Computed values

- alpha-beryllium oxide, Br_O center: r2SCAN with HSE06 band edges (remark: a charge may not be stable; the host's gap may be too narrow; the carriers probably lie mostly on the host's atoms; this method missed its lab check) (0/+) defect level above the top of the valence band 8.38 eV, (0/+) defect level below the bottom of the conduction band 1.19 eV, (−/0) defect level above the top of the valence band 8.47 eV, (−/0) defect level below the bottom of the conduction band 1.09 eV
- GaAl3P4 (P-43m), As_Ga center, an ordered alloy: DD-RSH-CAM (+/2+) defect level above the top of the valence band 1.04 eV, (+/2+) defect level below the bottom of the conduction band 1.42 eV, (0/+) defect level above the top of the valence band 1.48 eV, (0/+) defect level below the bottom of the conduction band 0.98 eV
- Al4Sb3As (P-43m), Co_Al center, an ordered alloy: r2SCAN+rVV10 with HSE06 band edges (remark: not converged with the cell's size; spin-orbit coupling matters here, and is left out; less sure for a partly filled d or f shell; this method missed its lab check) (−/0) defect level above the top of the valence band 0.34 eV, (−/0) defect level below the bottom of the conduction band 1.08 eV
- InAl3As4 (P-43m), N_i center, an ordered alloy: DD-RSH-CAM (remark: a lower state may be missing; this method missed its lab check) (0/+) defect level above the top of the valence band 0.37 eV, (0/+) defect level below the bottom of the conduction band 1.88 eV, (−/0) defect level above the top of the valence band 1.06 eV, (−/0) defect level below the bottom of the conduction band 1.19 eV, (3−/−) defect level above the top of the valence band 1.84 eV, (3−/−) defect level below the bottom of the conduction band 0.42 eV
- monoclinic hafnium oxide (P21/c), v_O–W_Hf pair, on the O site with 3 Hf neighbours at a mean 2.08 Å, net spin 3 μB at charge -1 and 2 μB at charge -2: hybrid DFT (HSE06) (remark: the spin is unsure) (2−/−) defect level above the top of the valence band 4.88 eV, (2−/−) defect level below the bottom of the conduction band 0.84 eV
- hexagonal germanium dioxide, Br_O center: hybrid DFT (HSE06) (remark: the carriers may be the host's own; a charge may not be stable; the host's gap may be too narrow; this method missed its lab check) (+/3+) defect level above the top of the valence band 0.69 eV, (+/3+) defect level below the bottom of the conduction band 4.89 eV
- diamond cubic silicon, F_i–Au_Si pair, in its lowest form at each charge: hybrid DFT (HSE06) (remark: the spin is unsure) (−/0) defect level above the top of the valence band 0.89 eV, ∂(ε(0/-1) − E_VBM)/∂P -3 meV/GPa, shift per unit pressure of the (0/-1) trap depth measured from the conduction band edge, E_C − E_T -15 meV/GPa
- rhombohedral LaAlO3 (R-3c), N on O's site, net spin 1 μB at charge 0 and 0 μB at charge -1: HISS (remark: this method missed its lab check) (−/0) defect level above the top of the valence band 2.60 eV, (−/0) defect level below the bottom of the conduction band 3.56 eV
- Mg_S defect in a free-standing 2H-MoS2 monolayer: hybrid DFT (HSE06) (remark: such values missed their lab check) (−/0) defect level above the top of the valence band 1.95 eV, (−/0) defect level below the bottom of the conduction band 0.27 eV, (0/-1) charge transition level relative to the vacuum level -4.43 eV
- amorphous Zn2SiO4 with one added Rh atom, mean over cells' lowest sites: DFT (r2SCAN) (remark: not checked against measurements; a learned potential made the glass) (+/3+) defect level above the top of the valence band 1.08 eV, (0/+) defect level above the top of the valence band 2.30 eV, (−/0) defect level above the top of the valence band 2.43 eV
- YAl3N4 (Cm), Re on Al's site, an ordered alloy, on the 2a site with 4 N neighbours at a mean 1.96 Å: DD-RSH-CAM (remark: spin-orbit coupling matters here, and is left out; less sure for a partly filled d or f shell) (−/0) defect level above the top of the valence band 3.28 eV, (−/0) defect level below the bottom of the conduction band 0.98 eV
- Zn4SeS3 (P-43m), Sr on Zn's site, an ordered alloy: DD-RSH-CAM (remark: a charge may not be stable) (0/2+) defect level above the top of the valence band 0.17 eV, (0/2+) defect level below the bottom of the conduction band 3.54 eV